First-principles data

Crystal  Space group  Case  Functional  v_F (Fermi-surface average) [×10⁵ m/s]
Chevrel phase LuMo₆S₈  -  after r2SCAN structural relaxation  r2SCAN+SOC  2.06
LaRh6Ge4  P-6m2  r2SCAN structure  HSE06  5.48
Mg₃Pt₂Al  Fd3̄m  after r2SCAN structural relaxation  PBEsol  6.01
LaPdP  P63/mmc  r2SCAN structure  LAK  4.37